DFT results

MnCu2Ga (Fm-3m) by DFT (PBEsol) => magnetic moment per atom 0.87 μB/atom